Calculated properties

a single Ag adatom on Al(110) was studied in transition-state theory on r²SCAN+rVV10 (remark: this method missed its lab check on barriers), where its hop frequency per pathway in the second easiest direction at 25 °C equals 0.0046 s⁻¹, its hop frequency per pathway in the second easiest direction at 100 °C equals 4.4 s⁻¹, its hop frequency per pathway in the second easiest direction at 250 °C equals 11000 s⁻¹ and its hop frequency per pathway in the second easiest direction at 400 °C equals 840000 s⁻¹.
OH on the fluorinated hexagonal La2O3(0001) surface (F coverage 15.0 per nm²) (molecular adsorption, coverage 0.83 nm⁻²) was studied in rev-vdW-DF2//r²SCAN+rVV10 (remark: not checked against measurements; one of several forms of this termination; the surface is metastable, as it has a lower form; a bond of the surface opens), where its adsorption energy, defined as E(adsorbate/surface) − E(surface) − E(free adsorbate) equals -1.70 eV.
the protonolysis reaction In(CH3)3(g) + CH3SH(g) → In(CH3S)(CH3)2(g) + CH4(g) was studied in ωB97X-D3(BJ), where its ΔS‡(298 K, 1 bar) relative to separated reactants on the singlet surface equals -170.6 J/(mol K) and its zero-point vibrational energy contribution to the enthalpy of activation from separated reactants along the singlet path equals -0.4 kJ mol⁻¹.
Within HSE06-D3(BJ)//r²SCAN+rVV10 with a ωB97M-V cluster correction, the etch step (*O)SiCl3 + HF(g) → *OH + SiCl3F(g) (HF breaking the last Si-O back bond; once the site has reacted with 2 HCl) on Cl-terminated α-cristobalite SiO2(101) (4.9 Cl nm⁻²) (1.63 nm² slab model) (remark: not checked against measurements) is found to have an E_ads of the reactant (negative if bound) of -0.25 eV, a ΔE (separated reactants → separated products) of 0.07 eV, a ΔE (separated reactants → adsorbed products) of -0.38 eV and a desorption energy E_des of the volatile product of 0.45 eV.
Within r²SCAN+rVV10, the removal of one surface atom as GeCl4(g) on pristine p(2×2)-reconstructed Si0.5Ge0.5(100) slab with tilted dimers after Cl adsorption at 4.9 per nm² (A = 1.23 nm² per surface cell) (remark: not checked against measurements; an upper bound; one random arrangement of the alloy) is found to have a removal energy at the easiest site found, with any ligands taken from the surface of 6.87 eV.
Within DFT (PBEsol), a single S adatom on bare InAs(110) (remark: the same calculation in r2SCAN+rVV10 missed its lab check on barriers) is found to have an adatom migration barrier for hopping in the most favorable direction of 0.756 eV and an activation energy for adatom hopping in the second easiest direction of 0.912 eV.
Within DFT (r2SCAN), the 14 O atoms (those within 4 Å of the defect) at an O vacancy holding one H (charge -1; as H on metal; the missing O was bonded to 1 In and 2 Ga; nearest metals Ga at 2.0 Å, Ga at 2.2 Å, In at 2.3 Å, In at 2.8 Å and In at 3.5 Å) in amorphous ternary oxide containing indium and gallium in a mole ratio of 1 to 1 (remark: not checked against measurements; a learned potential made the glass; metals trap two of the electrons, and in HSE06 such forms are almost never as stable as charge +1; includes a lasting rearrangement of the glass; without the cell's charged background, about 0.2 eV higher per unit of positive charge) is found to have an average initial-state O 1s BE shift vs. the same atoms in the defect-free cell of 0.12 eV.
Within r²SCAN+rVV10 + transition-state theory with a kT/h prefactor, a Si dangling bond (backed by three Si, a centre of the Pb family) near the interface of SiO2 layer on Si0.75Ge0.25(110) strained to match silicon in-plane (0.7 Å into the Si0.75Ge0.25 from interface 2, total charge 0, reaction: Si-H + HF → Si-F + H2) (remark: one path at one site in one model; an end point may not be fully relaxed; the products have a lower arrangement; not checked against measurements) is found to have a log10 k_−1 (k_−1 in s⁻¹, reverse step, ZPE-corrected) at 125 °C of -1.6 and a log10 k_−1 (k_−1 in s⁻¹, reverse step, ZPE-corrected) at 400 °C of 4.5.
Within harmonic transition-state theory on rev-vdW-DF2, the reaction SiFN(CH3)2* → N(CH3)2* + SiF* on Si/Ti-terminated Ti5Si3(0001) (remark: this method missed its lab check on barriers; the program warned about an electronic state) is found to have a log₁₀ of the forward rate constant kf (s⁻¹) at 200 °C of -0.1, a log₁₀ of the forward rate constant kf (s⁻¹) at 300 °C of 2.3, a log₁₀ of the forward rate constant kf (s⁻¹) at 400 °C of 4.0 and a log10 of the backward rate constant in site⁻¹ s⁻¹ at 300 °C and unit coverages of 3.4.
Within PBEsol ΔSCF on r²SCAN+rVV10 geometries, a Si atom (bonded to 3 H, and to O of the surface) of intact adsorbed SiH3Cl on bare α-Al2O3(0001) (coverage 0.73 per nm²) (remark: its lab check passed, but had no case like this; partly dissociated, with a bond stretched by over 18%; at best metastable, as a reacted form is lower; a bond of the surface opens) is found to have a BE(Si 2p3/2) relative to E_vac of the surface prior to adsorption (single-line experimental calibration) of 107.38 eV.
Within r²SCAN+rVV10, an unsupported 6-cation-layer slab model of the rutile (P42/mnm) TiO2 (110) surface (2×1 cell, bare, doped with 1 N for O and 1 F for O per 38 Å² cell, dopants in the second cation layer) (remark: not checked against measurements) is found to have an average cation coordination of N of 3, a mean nitrogen bond length ⟨d⟩ of 1.870 angstrom, a mean Bader charge qB of nitrogen of -1.36 e, an average cation coordination of F of 3, a mean fluorine bond length ⟨d⟩ of 2.100 angstrom and a mean Bader charge qB of fluorine of -0.78 e.
A Ga atom (bonded to 5 O; 3.88 Å from the defect) at an O vacancy (charge +2; the missing O was bonded to 4 In; nearest metals In at 2.2 Å, In at 2.4 Å, In at 2.6 Å, In at 2.7 Å and In at 3.5 Å) in amorphous In-Ga oxide (In:Ga = 2:1) was studied in DFT (r2SCAN) (remark: not checked against measurements; a learned potential made the glass; without the cell's charged background, about 0.2 eV higher per unit of positive charge; with the core hole its sign may differ), where its initial-state Ga 1s binding energy relative to the average for gallium in the defect-free film equals -0.37 eV and its Ga 1s BE shift (initial state only, same atom, defective minus pristine) equals 0.18 eV.
An N atom (bonded to 2 C and Hf) of intact adsorbed HfCp(NMe2)3 on bare NiSi(010), in the setting Pnma, whose b is the shortest axis (coverage 0.44 per nm²) was studied in PBEsol ΔSCF on r²SCAN+rVV10 geometries (remark: not checked against measurements; the thin slab distorts; the surface is metastable, as it has a lower form), where its core-level N 1s binding-energy shift (relative to N bonded to 2 C and Hf in gaseous HfCp(NMe2)3, a mean over 3 such atoms, after adding the adsorbate-free surface's work function) equals -0.06 eV.
ZnTe (F-43m) with a substitutional aluminum concentration of 1.1×10²¹ cm⁻³ (6.25% of the zinc sublattice) (neutral dopants in a periodic supercell, lattice constants fixed at the undoped r2SCAN+rVV10 values, without SOC) was studied in DFT (r2SCAN) (remark: not checked against measurements), where its rms electron–impurity matrix element times supercell volume at momentum transfer 1.03 Å⁻¹, 0.39 eV from the band edge equals 32 eV Å³.
Within binary-encounter-Bethe (BEB) theory on G0W0 levels//ωB97X-D3(BJ), gaseous GeH(NH2) (name: amidohydridogermanium) (remark: not checked against measurements) is found to have a total electron ionization cross section at 10 eV of 0.218 Å², a total electron ionization cross section at 12 eV of 0.885 Å², a total electron ionization cross section at 15 eV of 2.03 Å², a total electron ionization cross section at 20 eV of 3.69 Å², a total electron ionization cross section at 30 eV of 5.79 Å² and a total electron ionization cross section at 50 eV of 7.14 Å².
An O atom (bonded to 1 In, 1 Ga and 1 Zn; 2.87 Å from the defect) at interstitial H (charge +1; as a hydroxyl; nearest metals Zn at 2.5 Å, In at 2.6 Å, Zn at 2.7 Å, Ga at 2.9 Å and Zn at 2.9 Å) in amorphous multicomponent oxide with In, Ga and Zn cations in a mole ratio of 2:1:1 was studied in DFT (r2SCAN) (remark: such values missed their lab check; a learned potential made the glass; includes a lasting rearrangement of the glass), where its ¹⁷O quadrupole coupling constant (C_Q) equals 4.27 MHz and its asymmetry parameter of the nuclear quadrupole interaction equals 0.85.
Within DFT (r2SCAN), a fluorine interstitial defect paired with yttrium at the zirconium position in baddeleyite (zirconium oxide) (charge state -2) (remark: such values missed their lab check, which had only other elements) is found to have an initial-state chemical shift of the zirconium 3d binding energy for one atom 2.8 Å from the centre of the defect, referenced to the perfect lattice of -0.31 eV and an initial-state chemical shift of the zirconium 3d binding energy for one atom 3.2 Å from the centre of the defect, referenced to the perfect lattice of -0.20 eV.
Within PBEsol + harmonic transition-state theory on rescaled r²SCAN geometries and vibrations, fluorine hopping between interstitial positions in gold (Fm-3m) (remark: not checked against measurements; most of the impurity would be trapped at vacancies, so a measured diffusivity would be lower) is found to have a log10 of the diffusion coefficient in m²/s at 100 °C of -11.8, a log10 of the diffusion coefficient in m²/s at 400 °C of -9.5, a log10 of the diffusion coefficient in m²/s at 800 °C of -8.4, a diffusion Ea (local Arrhenius slope, 400 °C) of 0.39 eV and a log10 D0 (D0 in m²/s, T = 400 °C) of -6.6.
Ir(cod)Cp adsorbed on Ir(100) (cod: 1,5-cyclooctadiene) was studied in rev-vdW-DF2 (remark: this method missed its lab check), where its formation energy (against Ir(cod)Cp(g)) equals -1.78 eV and its formation energy (reference species: Ir(s), CH4(g), H2(g)) equals 12.56 eV.
gaseous FeCl2(CO)4 (name: tetracarbonyldichloroiron) was studied in G0W0@ωB97X-D3(BJ)//ωB97X-D3(BJ) (remark: not checked against measurements), where its ionization energy of occupied level 13, counted from the highest, degenerate levels grouped equals 20.7 eV, its ionization energy of occupied level 14, counted from the highest, degenerate levels grouped equals 23.6 eV and its ionization energy of occupied level 15, counted from the highest, degenerate levels grouped equals 36.6 eV.
Within harmonic transition-state theory on RPBE//rev-vdW-DF2, the transfer of one hydrogen atom from N2H4* to the surface, leaving NH2NH*, on Mo(321) initially covered with 2.4 Cp rings/nm² (lateral cell area: 1.67 nm²) (remark: the layer has a lower arrangement that the search missed) is found to have a log₁₀ of the forward rate constant kf (s⁻¹) at 200 °C of 9.5, a log₁₀ of the forward rate constant kf (s⁻¹) at 300 °C of 10.1, a log₁₀ of the forward rate constant kf (s⁻¹) at 400 °C of 10.5 and a log10 of the backward rate constant in site⁻¹ s⁻¹ at 300 °C and unit coverages of 2.6.
heavily lead-doped 3C-SiC (F-43m, doping concentration 1.5×10²¹ cm⁻³, 3.12% C-site substitution) (neutral dopants on a regular lattice, r2SCAN cell of the dopant-free crystal, SOC off) was studied in HSE06 on r²SCAN geometries (remark: not checked against measurements; the valence band edge is ill-defined), where its calculated mean energy of the second-lowest Pb p level in the gap (above the valence band edge) equals 1.14 eV, its calculated bottom of the second-lowest Pb p level in the gap (above the valence band edge) equals 1.14 eV, its calculated top of the second-lowest Pb p level in the gap (above the valence band edge) equals 1.14 eV, its filling of the second-lowest Pb p level in the gap equals 100 % and its share on Pb of the second-lowest Pb p level in the gap equals 31 %.
Within vdW-DF2, tricarbonyl(1,3-cyclohexadiene)ruthenium adsorbed on bare W(110) (molecular adsorption, coverage 0.88 nm⁻²) (remark: partly dissociated, with a bond stretched by over 18%) is found to have a shortest interfacial Ru-W bond, adsorbate Ru to substrate W of 2.65 angstrom.
Within PBEsol at r²SCAN's lattice, calcium at the gallium position paired with beryllium at the gallium position in beta-gallia (C2/m) (charge 0, at a 6-fold site of Ga and a 4-fold site of Ga, C1 symmetry, local vibrational mode: the highest of 2) (remark: its lab check passed, but had no case like this) is found to have a harmonic frequency ω of 918 cm-1.